First-principles data

the reaction CH3CNHCH3* → CH3CNHCH2* + H* on Ru(0001) by rev-vdW-DF2 (remark: this method missed its lab check) => activation barrier from the adsorbed reactant 0.76 eV